When N(CH3)3 adsorbed on Al/Ru-terminated RuAl(110) is calculated with detailed balance with unit sticking on rev-vdW-DF2 (remark: this method missed its lab check on binding energies), the log10 k$_{des}$(200 °C) in s⁻¹ is 6.0, the log10 k$_{des}$(300 °C) in s⁻¹ is 7.9 and the log10 k$_{des}$(400 °C) in s⁻¹ is 9.1.

We ran detailed balance with unit sticking on rev-vdW-DF2 on Al(C2H5)2(dmap) adsorbed on Al-terminated NiAl(100) (dmap: 1-dimethylamino-2-propoxide) (remark: this method missed its lab check on binding energies) and found that its log10 k$_{des}$(200 °C) in s⁻¹ is -4.5, its log10 k$_{des}$(300 °C) in s⁻¹ is -0.4 and its log10 k$_{des}$(400 °C) in s⁻¹ is 2.5.